SiC in P63mc, interstitial O at the Si core of the Frank partial of vacancy type, 4H polytype, Burgers vector 1/4[0001], line along ⟨11-20⟩, fault plane (0001), lowest core structure found, one defect per 12.3 Å of line by dielectric-dependent r2SCAN hybrid on r2SCAN geometries (remark: the same calculation in r2SCAN missed its lab check in Si; the clean core has a lower form, which was corrected for) -> binding energy to the dislocation (positive if they attract, charge 0) 5.80 eV
cubic silicon in Fd-3m, no. 227, Rh substituting for Si at the vacancy-type Frank partial dislocation, Burgers vector 1/3⟨111⟩, line along ⟨110⟩, fault plane (111), core structure: 5/7 ring, with every atom fourfold, one defect per 15.4 Å of line by HSE06 on r2SCAN geometries (remark: the same calculation in r2SCAN missed its lab check) -> binding energy to the dislocation (positive if they attract, Fermi level 0.17 eV above the valence band) 1.39 eV, binding energy to the dislocation (positive if they attract, Fermi level 0.92 eV above the valence band) 1.76 eV
cubic aluminum arsenide in F-43m, no. 216, As substituting for Al at the Al core of a 90° Shockley partial, Burgers vector 1/6⟨112⟩, line along ⟨110⟩, glide plane (111), core structure: glide set, with the double-period reconstruction, one defect per 16.1 Å of line by dielectric-dependent r2SCAN hybrid on r2SCAN geometries (remark: the same calculation in r2SCAN missed its lab check in Si; includes the potential of a charged line, which depends on the cell) -> binding energy to the dislocation (positive if they attract, Fermi level at mid-gap, charge +2 at the core and +1 in the bulk) 2.13 eV
Ge in Fd-3m, interstitial Ni at the 90° Shockley partial, Burgers vector 1/6⟨112⟩, line along ⟨110⟩, glide plane (111), core structure: glide set, with the double-period reconstruction, one defect per 16.1 Å of line by r²SCAN (remark: this method missed its lab check in Si) -> binding energy to the dislocation (positive if they attract, charge 0) 0.67 eV
GaAs in F-43m, Au on Ga's site at the As core of the Frank partial of vacancy type, Burgers vector 1/3⟨111⟩, line along ⟨110⟩, fault plane (111), lowest core structure found, one defect per 16.0 Å of line by r²SCAN (remark: this method missed its lab check in Si; the clean core has a lower form, which was corrected for; the core shifts or is rebuilt, so it depends on the defects' spacing) -> binding energy to the dislocation (positive if they attract, Fermi level 0.09 eV above the valence band) 2.08 eV, binding energy to the dislocation (positive if they attract, Fermi level 0.85 eV above the valence band) 1.16 eV